DFT results

According to r2SCAN, Ta₄FeP (tantalum iron phosphide) in No. 124 (remark: the magnetic order is undecided) has a net moment of 0.00 μB per atom.
According to r2SCAN+rVV10, Ba₄Bi₂O (barium bismuth oxide) in No. 107 has a net moment of 0.00 μB per atom.